Calculations on Si: the Si(001) surface with 2 Cl and 2 Ge added, structure 5f7779 with r2SCAN meta-GGA yield a total energy change from the initial state of -0.52 eV.